With r²SCAN, we obtain for Cl4CrK2 in I4/mmm, no. 139 a theoretical density of 2.38 g/cm3 and an atomisation energy per atom of 3.38 eV/atom.
Calculations on Cs2O3Te in P321, no. 150 with r²SCAN yield a theoretical density of 4.58 g/cm3, a decomposition energy ΔE_d (compound minus competing phases) of -121 meV per atom and an atomisation energy per atom of 3.64 eV/atom.